DFT results

N12-SX run on ordered MoS0.5SeTe0.5, freestanding sheet (remark: doubtful) finished: CBM depth below vacuum = 3.69 eV